{"compound": "cubic platinum", "space_group": "Fm-3m, No. 225", "system": "freestanding 0.45 nm (111) film, 2 ML, T = 300 K, I ∥ [1-21]", "method": "PBEsol + non-self-consistent spin-orbit coupling", "remark": "not checked against measurements", "ballistic conductance per width [G₀/nm]": 10.2, "ballistic conductance per cross-sectional area [×10¹⁵ S/m²]": 1.76, "ratio to the bulk's ballistic conductance per area": 0.989, "ratio to the bulk's conductivity (at the same constant relaxation time)": 0.977}
{"compound": "cubic nickel monoaluminide", "space_group": "Pm-3m, No. 221", "system": "freestanding 1.82 nm (110) film, thickness: 9 atomic layers, top-side adsorbate: ordered O at 8.6 atoms/nm², temperature: 300 K, transport direction: [1-10]", "method": "PBEsol on rescaled r²SCAN geometries", "remark": "not checked against measurements", "ballistic conductance per width (Fermi level shifted by -0.2 eV) [G₀/nm]": 12.7, "ballistic conductance per width (Fermi level shifted by -0.1 eV) [G₀/nm]": 13.3, "ballistic conductance per width (Fermi level shifted by +0.1 eV) [G₀/nm]": 13.9, "ballistic conductance per width (Fermi level shifted by +0.2 eV) [G₀/nm]": 13.6}
{"compound": "Ir", "space_group": "Fm-3m", "system": "free-standing 0.27 nm thick (110) film, 2 atomic layers, 300 K, current along [001]", "method": "PBEsol + non-self-consistent spin-orbit coupling on rescaled r²SCAN geometries", "remark": "not checked against measurements", "ballistic conductance per width [G₀/nm]": 3.89, "ballistic conductance per cross-sectional area [×10¹⁵ S/m²]": 1.11, "ratio to the bulk's ballistic conductance per area": 0.570, "ratio to the bulk's conductivity (at the same constant relaxation time)": 0.253}
{"compound": "hexagonal molybdenum monophosphide", "space_group": "P-6m2, No. 187", "system": "freestanding 1.12 nm (10-10) film, asymmetric slab of 8 atomic layers, ordered H adlayer of 9.7 atoms/nm² on the P-terminated top surface, T = 300 K, transport along [1-210]", "method": "PBEsol on rescaled r²SCAN geometries", "remark": "not checked against measurements", "ballistic conductance per width [G₀/nm]": 7.49, "ballistic conductance per cross-sectional area [×10¹⁵ S/m²]": 0.521, "ratio to the bulk's ballistic conductance per area": 0.830, "ratio to the bulk's conductivity (at the same constant relaxation time)": 0.578, "ratio to the clean film's ballistic conductance (along the same crystal direction)": 0.922}
{"compound": "cubic trimolybdenum silicide", "space_group": "Pm-3n, No. 223", "system": "freestanding 0.46 nm (111) film, conduction along [10-1] at 300 K, 7 layers of atoms, each face ending in silicon", "method": "RPBE on rescaled r²SCAN geometries", "remark": "not checked against measurements", "ballistic conductance per width (Fermi level shifted by -0.2 eV) [G₀/nm]": 1.28, "ballistic conductance per width (Fermi level shifted by -0.1 eV) [G₀/nm]": 1.85, "ballistic conductance per width (Fermi level shifted by +0.1 eV) [G₀/nm]": 2.48, "ballistic conductance per width (Fermi level shifted by +0.2 eV) [G₀/nm]": 1.77}
{"compound": "CoSi", "space_group": "P213", "system": "free-standing 0.44 nm thick (100) film, 8 atomic layers, both faces Co/Si-terminated and cut 0.87 Å above the next Co/Si layer, 300 K, current along the less conductive in-plane <100> axis", "method": "PBEsol + non-self-consistent spin-orbit coupling on rescaled r²SCAN geometries", "remark": "not checked against measurements; the relaxation wasn't fully converged; functionals differ widely on its moments", "ballistic conductance per width (Fermi level shifted by -0.2 eV) [G₀/nm]": 3.08, "ballistic conductance per width (Fermi level shifted by -0.1 eV) [G₀/nm]": 2.25, "ballistic conductance per width (Fermi level shifted by +0.1 eV) [G₀/nm]": 2.18, "ballistic conductance per width (Fermi level shifted by +0.2 eV) [G₀/nm]": 4.01}
{"compound": "tetragonal copper dialuminide", "space_group": "I4/mcm, No. 140", "system": "freestanding 0.57 nm (110) film, ordered oxygen adsorption at 4.9 atoms/nm² on the upper face of a slab of 5 atomic planes, each side ending in Al initially 1.35 Å from the Al plane beneath, conduction along [1-1-1] at 300 K", "method": "PBEsol on rescaled r²SCAN geometries", "remark": "not checked against measurements", "ballistic conductance per width [G₀/nm]": 3.00, "ballistic conductance per cross-sectional area [×10¹⁵ S/m²]": 0.411, "ratio to the bulk's ballistic conductance per area": 0.418, "ratio to the bulk's conductivity (at the same constant relaxation time)": 0.293, "ratio to the clean film's ballistic conductance (along the same crystal direction)": 0.368}
{"compound": "RuAl", "space_group": "Pm-3m", "system": "free-standing 0.63 nm thick (110) film, 3 atomic layers, 300 K, current along [1-10]", "method": "r2SCAN", "remark": "not checked against measurements", "ballistic conductance per width [G₀/nm]": 7.01, "ballistic conductance per cross-sectional area [×10¹⁵ S/m²]": 0.858, "ratio to the bulk's ballistic conductance per area": 0.631, "ratio to the bulk's conductivity (at the same constant relaxation time)": 0.514}
{"compound": "orthorhombic iridium monosilicide", "space_group": "Pnma, No. 62", "system": "freestanding 0.83 nm (100) film, 9-atomic-layer slab, both surfaces Si-terminated, unrelaxed spacing of 1.00 Å to the subsurface Ir layer, T = 300 K, transport along [001]", "method": "PBEsol on rescaled r²SCAN geometries", "remark": "not checked against measurements", "ballistic conductance per width [G₀/nm]": 6.35, "ballistic conductance per cross-sectional area [×10¹⁵ S/m²]": 0.593, "ratio to the bulk's ballistic conductance per area": 1.80, "ratio to the bulk's conductivity (at the same constant relaxation time)": 1.74}
{"compound": "tetragonal tungsten silicide", "space_group": "I4/mmm, No. 139", "system": "freestanding 1.36 nm (110) film, 6 ML, T = 300 K, I ∥ [1-10]", "method": "r2SCAN", "remark": "not checked against measurements", "ballistic conductance per width [G₀/nm]": 6.83, "ballistic conductance per cross-sectional area [×10¹⁵ S/m²]": 0.388, "ratio to the bulk's ballistic conductance per area": 2.96, "ratio to the bulk's conductivity (at the same constant relaxation time)": 1.34}
{"compound": "cubic elemental rhodium", "space_group": "Fm-3m, No. 225", "system": "freestanding 0.38 nm (100) film, 2 ML, T = 300 K, I ∥ [011]", "method": "RPBE on rescaled r²SCAN geometries", "remark": "not checked against measurements; functionals differ widely on its moments", "ballistic conductance per width (Fermi level shifted by -0.2 eV) [G₀/nm]": 11.9, "ballistic conductance per width (Fermi level shifted by -0.1 eV) [G₀/nm]": 11.4, "ballistic conductance per width (Fermi level shifted by +0.1 eV) [G₀/nm]": 10.1, "ballistic conductance per width (Fermi level shifted by +0.2 eV) [G₀/nm]": 9.64}
{"compound": "cubic Mo3Al", "space_group": "Pm-3n, No. 223", "system": "freestanding 0.19 nm (100) film, 1 atomic layer, both faces Al/Mo-terminated, 300 K, current along the more conductive in-plane <100> axis", "method": "r2SCAN", "remark": "not checked against measurements; magnetic here, unlike the bulk, perhaps spuriously; functionals differ widely on its moments", "ballistic conductance per width [G₀/nm]": 4.59, "ballistic conductance per cross-sectional area [×10¹⁵ S/m²]": 1.92, "ratio to the bulk's ballistic conductance per area": 3.33, "ratio to the bulk's conductivity (at the same constant relaxation time)": 6.97, "share of the ballistic conductance in the better-conducting spin channel [%]": 50}
{"compound": "hexagonal osmium", "space_group": "P6_3/mmc, No. 194", "system": "freestanding 1.51 nm (0001) film, 7 ML, T = 300 K, I ∥ [11-20]", "method": "r2SCAN", "remark": "not checked against measurements", "ballistic conductance per width (Fermi level shifted by -0.2 eV) [G₀/nm]": 25.1, "ballistic conductance per width (Fermi level shifted by -0.1 eV) [G₀/nm]": 25.3, "ballistic conductance per width (Fermi level shifted by +0.1 eV) [G₀/nm]": 27.2, "ballistic conductance per width (Fermi level shifted by +0.2 eV) [G₀/nm]": 27.1}
{"compound": "cubic aluminium", "space_group": "Fm-3m, No. 225", "system": "freestanding 1.13 nm (110) film, 8 ML, T = 300 K, I ∥ [1-10]", "method": "RPBE on rescaled r²SCAN geometries", "remark": "not checked against measurements", "ballistic conductance per width [G₀/nm]": 21.4, "ballistic conductance per cross-sectional area [×10¹⁵ S/m²]": 1.44, "ratio to the bulk's ballistic conductance per area": 0.998, "ratio to the bulk's conductivity (at the same constant relaxation time)": 0.839}
{"compound": "tetragonal titanium trialuminide", "space_group": "I4/mmm, No. 139", "system": "freestanding 1.07 nm (001) film, D022 structure, 5 atomic layers, both faces Al-terminated, 300 K, current along [110]", "method": "PBEsol on rescaled r²SCAN geometries", "remark": "not checked against measurements", "ballistic conductance per width [G₀/nm]": 5.56, "ballistic conductance per cross-sectional area [×10¹⁵ S/m²]": 0.403, "ratio to the bulk's ballistic conductance per area": 0.823, "ratio to the bulk's conductivity (at the same constant relaxation time)": 0.558}
{"compound": "orthorhombic nickel monosilicide", "space_group": "Pnma, No. 62", "system": "freestanding 1.84 nm (010) film, thickness: 11 atomic layers, top-side adsorbate: ordered O at 3.5 atoms/nm², temperature: 300 K, transport direction: [100]", "method": "RPBE on rescaled r²SCAN geometries", "remark": "not checked against measurements", "ballistic conductance per width [G₀/nm]": 11.3, "ballistic conductance per cross-sectional area [×10¹⁵ S/m²]": 0.468, "ratio to the bulk's ballistic conductance per area": 0.734, "ratio to the bulk's conductivity (at the same constant relaxation time)": 0.520, "ratio to the clean film's ballistic conductance (along the same crystal direction)": 0.792}
{"compound": "tetragonal moly disilicide", "space_group": "I4/mmm, No. 139", "system": "freestanding 1.13 nm (110) film, thickness: 5 atomic layers, top-side adsorbate: ordered H at 5.6 atoms/nm², temperature: 300 K, transport direction: [1-1-1]", "method": "RPBE on rescaled r²SCAN geometries", "remark": "not checked against measurements", "ballistic conductance per width (Fermi level shifted by -0.2 eV) [G₀/nm]": 7.00, "ballistic conductance per width (Fermi level shifted by -0.1 eV) [G₀/nm]": 5.39, "ballistic conductance per width (Fermi level shifted by +0.1 eV) [G₀/nm]": 4.99, "ballistic conductance per width (Fermi level shifted by +0.2 eV) [G₀/nm]": 5.30}
{"compound": "cubic molybdenum", "space_group": "Im-3m, No. 229", "system": "freestanding 4.01 nm (110) film, 18 ML, T = 300 K, I ∥ [001]", "method": "PBEsol on rescaled r²SCAN geometries", "remark": "not checked against measurements", "ballistic conductance per width [G₀/nm]": 65.9, "ballistic conductance per cross-sectional area [×10¹⁵ S/m²]": 1.28, "ratio to the bulk's ballistic conductance per area": 0.978, "ratio to the bulk's conductivity (at the same constant relaxation time)": 0.893}
{"compound": "Ru2Si", "space_group": "Pnma", "system": "free-standing 0.99 nm thick (001) film, 16 atomic layers, both faces Si-terminated and cut 0.24 Å above the next Ru layer, 300 K, current along [010]", "method": "PBEsol on rescaled r²SCAN geometries", "remark": "not checked against measurements", "ballistic conductance per width [G₀/nm]": 9.13, "ballistic conductance per cross-sectional area [×10¹⁵ S/m²]": 0.720, "ratio to the bulk's ballistic conductance per area": 0.959, "ratio to the bulk's conductivity (at the same constant relaxation time)": 0.845}
{"compound": "CoSi2", "space_group": "Fm-3m", "system": "free-standing 1.13 nm thick (110) film, 6 atomic layers, with 5 O atoms/nm² adsorbed in an ordered layer on the top face, 300 K, current along [1-10]", "method": "r2SCAN", "remark": "not checked against measurements", "ballistic conductance per width (Fermi level shifted by -0.2 eV) [G₀/nm]": 10.5, "ballistic conductance per width (Fermi level shifted by -0.1 eV) [G₀/nm]": 9.50, "ballistic conductance per width (Fermi level shifted by +0.1 eV) [G₀/nm]": 8.29, "ballistic conductance per width (Fermi level shifted by +0.2 eV) [G₀/nm]": 8.91}
{"compound": "Ag", "space_group": "Fm-3m", "system": "free-standing 0.44 nm thick (110) film, 3 atomic layers, 300 K, current along [1-10]", "method": "PBEsol + non-self-consistent spin-orbit coupling on rescaled r²SCAN geometries", "remark": "not checked against measurements", "ballistic conductance per width [G₀/nm]": 5.65, "ballistic conductance per cross-sectional area [×10¹⁵ S/m²]": 1.02, "ratio to the bulk's ballistic conductance per area": 1.10, "ratio to the bulk's conductivity (at the same constant relaxation time)": 1.06}
{"compound": "W", "space_group": "Im-3m", "system": "free-standing 0.67 nm thick (110) film, 3 atomic layers, 300 K, current along [001]", "method": "PBEsol on rescaled r²SCAN geometries", "remark": "not checked against measurements", "ballistic conductance per width (Fermi level shifted by -0.2 eV) [G₀/nm]": 14.3, "ballistic conductance per width (Fermi level shifted by -0.1 eV) [G₀/nm]": 13.5, "ballistic conductance per width (Fermi level shifted by +0.1 eV) [G₀/nm]": 11.3, "ballistic conductance per width (Fermi level shifted by +0.2 eV) [G₀/nm]": 11.1}
{"compound": "cubic IrAl", "space_group": "Pm-3m, No. 221", "system": "freestanding 2.96 nm (110) film, 14 ML, T = 300 K, I ∥ [1-10]", "method": "RPBE on rescaled r²SCAN geometries", "remark": "not checked against measurements", "ballistic conductance per width [G₀/nm]": 10.5, "ballistic conductance per cross-sectional area [×10¹⁵ S/m²]": 0.272, "ratio to the bulk's ballistic conductance per area": 0.846, "ratio to the bulk's conductivity (at the same constant relaxation time)": 0.673}
{"compound": "cubic rhodium aluminide", "space_group": "Pm-3m, No. 221", "system": "freestanding 0.63 nm (110) film, thickness: 3 atomic layers, top-side adsorbate: ordered O at 8 atoms/nm², temperature: 300 K, transport direction: [1-10]", "method": "RPBE on rescaled r²SCAN geometries", "remark": "not checked against measurements", "ballistic conductance per width (Fermi level shifted by -0.2 eV) [G₀/nm]": 3.66, "ballistic conductance per width (Fermi level shifted by -0.1 eV) [G₀/nm]": 3.16, "ballistic conductance per width (Fermi level shifted by +0.1 eV) [G₀/nm]": 3.03, "ballistic conductance per width (Fermi level shifted by +0.2 eV) [G₀/nm]": 3.12}